## Zn₂YLaAs₂O₂ in P4mm
r2SCAN + spin-orbit coupling results
remark: The undoped crystal's own electrons and holes change the coefficient by 10 μV/K or more up to 10¹⁸ per cm³ at 900 K, and the second set's often at heavier doping and lower temperature too. Those values hang on the gap, and on giving electrons and holes the same relaxation time. r2SCAN usually makes a gap too narrow. HSE06 gives these bands a gap of 1.48 eV
undoped carriers of each sign (600 K): 1.2e+15 per cm³
undoped carriers of each sign (900 K): 8.3e+16 per cm³

## GeAs2 in Pbam
HSE06 + spin-orbit coupling results
undoped carriers of each sign (600 K): 2.8e+14 per cm³
undoped carriers of each sign (900 K): 3.9e+16 per cm³

## Ba₂GeP₂ in P2₁/c
r2SCAN + spin-orbit coupling results
remark: The undoped crystal's own electrons and holes change the coefficient by 10 μV/K or more up to 10¹⁸ per cm³ at 600 K and up to 10¹⁹ at 900 K, and the second set's often at heavier doping and lower temperature too. Those values, of which some even have their sign reversed, hang on the gap, and on giving electrons and holes the same relaxation time. r2SCAN usually makes a gap too narrow. HSE06 gives these bands a gap of 0.94 eV
undoped carriers of each sign (600 K): 1.7e+17 per cm³
undoped carriers of each sign (900 K): 3.3e+18 per cm³

## AgGaSeS in I212121
r2SCAN + spin-orbit coupling results
remark: The undoped crystal's own electrons and holes change the coefficient by 10 μV/K or more up to 10¹⁸ per cm³ at 900 K, and the second set's often at heavier doping and lower temperature too. Those values hang on the gap, and on giving electrons and holes the same relaxation time. r2SCAN usually makes a gap too narrow. HSE06 gives these bands a gap of 1.83 eV
undoped carriers of each sign (900 K): 2.4e+16 per cm³